DFT results

crystal & space group & case & lab value & method & remark & result \\
\hline
Ag$_2$Pb & Fm$\bar{3}$m, #225 & - & - & PW91 & - & density of electronic states g(E) within roughly 0.2 eV on either side of the Fermi level 0.407 states/eV per atom; mean Fermi speed 10.09 10⁵ m/s \\
cubic Mn$_3$Ga & Fm$\bar{3}$m, #225 & - & Mn3Ga (D0_22, I4/mmm): ordered moment 3.29 μB (for Mn, 2b site, total magnitude, tilted 21 deg from c-axis, neutron diffraction) & WC & not the ground state & density of electronic states g(E) within roughly 0.2 eV on either side of the Fermi level 1.355 states/eV per atom; mean Fermi speed 1.536 10⁵ m/s; spin polarisation near the Fermi level 27.25 %; largest on-site spin moment 1.141 μB \\
Ta$_3$Ge$_4$Si$_2$ & C222, #21 & [001] axis strained uniaxially by -2% & - & DFT (PBE) & - & density of electronic states g(E) within roughly 0.2 eV on either side of the Fermi level 0.350 states/eV per atom \\
CoPtCu6 & P-6m2 & - & - & r²SCAN+rVV10 & - & density of electronic states g(E) within roughly 0.2 eV on either side of the Fermi level 0.481 states/eV per atom; spin polarisation near the Fermi level -37.29 %; largest on-site spin moment 1.895 μB \\
NbW2 & I4/mmm & - & - & PBE+SOC & - & density of electronic states g(E) within roughly 0.2 eV on either side of the Fermi level 0.399 states/eV per atom; mean Fermi speed 7.908 10⁵ m/s \\
PdNi & R$\bar{3}$m, #166 & - & - & r2SCAN meta-GGA & - & density of electronic states g(E) within roughly 0.2 eV on either side of the Fermi level 0.605 states/eV per atom; mean Fermi speed 4.822 10⁵ m/s; spin polarisation near the Fermi level -52.33 %; largest on-site spin moment 0.962 μB \\
Pb$_5$C$_3$Ge$_2$ & P3m1, #156 & under 4.5 GPa pressure & - & rev-vdW-DF2 & - & density of electronic states g(E) within roughly 0.2 eV on either side of the Fermi level 0.287 states/eV per atom \\
Ru3Rh & R-3m & - & - & DFT-LDA & - & density of electronic states g(E) within roughly 0.2 eV on either side of the Fermi level 1.086 states/eV per atom; mean Fermi speed 5.513 10⁵ m/s \\